{"formula": "SrLaAuSTe2", "sg": "Cmcm", "case": "(010) surface plane, 7.2-Å-thick slab", "xc": "hybrid DFT (HSE06)", "ionization potential [eV]": 4.5}
{"formula": "Co4Al3Ge", "sg": "Pmmm", "xc": "DFT (r2SCAN)", "density of states N(E) averaged over approximately E_F ± 0.4 eV [states/eV per atom]": 0.388, "spin polarization near E_F [%]": 44.37, "largest atomic spin magnetic moment [Bohr magnetons]": 0.656}
{"formula": "Ca2Zn3", "sg": "Immm", "case": "(100) surface plane, 4.4-Å-thick slab", "xc": "HSEsol", "computed band gap [eV]": 0.0}
{"formula": "RhCoRu2Ni2", "sg": "Cm", "xc": "HSEsol", "remark": "doubtful: it includes the strain energy of another functional's geometry", "excess enthalpy over a mechanical mixture of Amm2 RhCo3Ni2 and Amm2 RhRu3Ni2 [meV atom⁻¹]": -53.87}
{"formula": "Cs3MnF7", "sg": "P4/mbm", "case": "potassium replacing cesium (K_{Cs}) (10-fold site), substitution level 1/12", "xc": "hybrid DFT (HSE06)", "computed largest E_g near the Fermi energy [eV]": 4.220, "computed energy gap between occupied and unoccupied states [eV]": 4.220, "net magnetic moment of the simulation cell (spin only) [Bohr magnetons]": 12, "largest atomic spin magnetic moment [Bohr magnetons]": 2.661}
{"formula": "AuCuSi", "sg": "F-43m", "case": "(110) surface plane, 8.1-Å-thick slab", "xc": "DFT (PBEsol)", "E_surf [J/m²]": 1.0}
{"formula": "PdNiAuIn2", "sg": "P3m1", "xc": "PBEsol+DMFT", "maximum dynamically screened moment of a d shell in the paramagnetic state [Bohr magnetons]": 0.069, "instantaneous d-shell moment (maximum over sites) [Bohr magnetons]": 0.964}
{"formula": "InGa3Al4As8", "sg": "Pm", "case": "neutral As-on-Ga antisite (site 2 of 3), 32-atom cell, from the pure elements", "xc": "DFT (r2SCAN)", "E_form [eV]": 2.2}
{"formula": "Mg2Hg2ZnS5", "sg": "Cm", "case": "neutral mercury-on-sulfur antisite (Hg_{S}) (next to 1 Hg and 3 Mg), 30-site supercell, all Δμ = 0 relative to the elemental phases", "xc": "BLYP", "E_form [eV]": 3.7}
{"formula": "FeRuCo4Ga8", "sg": "P4/mmm", "xc": "BEEF-vdW", "computed band gap [eV]": 0.0}
{"formula": "ScPd2Ga", "sg": "P63/mmc", "case": "(10-10) surface, 11.1 Å film", "xc": "hybrid DFT (HSE06)", "WF [eV]": 3.7}
{"formula": "AuCu2GeTe4", "sg": "I-42m", "case": "neutral germanium self-interstitial (Ge_{i}), calculated in a cell of 32 atoms", "xc": "hybrid DFT (HSE06)", "density of states N(E) averaged over approximately E_F ± 0.4 eV [states/eV per atom]": 0.254}
{"formula": "MgScPtAu", "sg": "F-43m", "case": "(110) surface plane, 11.5-Å-thick slab", "xc": "DFT (r2SCAN)", "computed band gap [eV]": 0.0}
{"formula": "SnSCNF", "sg": "Pnma", "case": "neutral vacancy on the sulfur sublattice (V_{S}), 40-site supercell, all Δμ = 0 relative to the elemental phases", "xc": "PET-OMat-S (machine-learned potential)", "remark": "doubtful: it includes the strain energy of another functional's geometry", "E_form [eV]": 1.2}
{"formula": "TiNbVSn", "sg": "F-43m", "case": "(110) surface plane, 4.5-Å-thick slab", "xc": "DFT (r2SCAN)", "remark": "doubtful", "WF [eV]": 4.3}
{"formula": "CrFe5Ni6", "sg": "C2/m", "case": "(100) surface, 6.1 Å film", "xc": "DFT (r2SCAN)", "net magnetic moment μ [μ_B/atom]": 1.7}